crystal & symmetry & theory & result \\
\hline
NaTl$_{3}$Se$_{4}$(110) & P4/mcc & r²SCAN+rVV10 & surface energy γ 0.31 J m⁻² \\
NaBiS$_{2}$ & R$\bar{3}$m & r²SCAN+rVV10 & shear modulus of elasticity 30 GPa; E 73 GPa \\
CuGa$_{2}$AsSe$_{2}$ & I$\bar{4}$m2 & r²SCAN & calculated density 5.45 g cm⁻³; energy above the lowest-energy combination of other phases 12 meV per atom; E$_{coh}$ 3.44 eV/atom \\
CaRh$_{3}$Ga$_{2}$ & P6/mmm & r²SCAN & DFT-r2SCAN adsorption energy of atomic oxygen -1.06 eV; DFT-r2SCAN adsorption energy of atomic carbon 1.09 eV; r2SCAN adsorption energy of C relative to that of O 2.154 eV \\